{"formula": "Al7P5As2", "sg": "Cm, No. 8", "case": "neutral P_Al center (site 2 of 7), 42 atoms per supercell", "xc": "DD-PBE0", "calculated max. energy gap near E_F [eV]": 1.211, "total spin magnetic moment of the cell [μ_B]": 0.000, "highest spin moment of any atom [μ_B]": 0.000}
{"formula": "Zn3Sn2O7", "sg": "Cmc21", "case": "neutral Sn vacancy, 48-atom cell", "xc": "r2SCAN+D3(BJ)-ATM", "calculated max. energy gap near E_F [eV]": 1.159, "calculated gap between the highest occupied and lowest unoccupied levels [eV]": 0.343}
{"formula": "CaGe2O5", "sg": "P-1, No. 2", "case": "Rh_Ge center (site 1 of 3), substituted fraction x = 1/8", "xc": "HSE", "calculated max. energy gap near E_F [eV]": 2.216, "calculated gap between the highest occupied and lowest unoccupied levels [eV]": 2.216, "total spin magnetic moment of the cell [μ_B]": 1, "highest spin moment of any atom [μ_B]": 0.529}
{"formula": "Sr3YRhO6", "sg": "R-3c", "xc": "DSH", "calculated max. energy gap near E_F [eV]": 5.753, "calculated gap between the highest occupied and lowest unoccupied levels [eV]": 5.753}